Zn4InAsSe4 [R3m], Cu on Zn's site | the study of a defect (r2SCAN+rVV10, against HSE06's band edges) | ΔE_f of the defect at midgap under optimal growth conditions for its formation -0.20 eV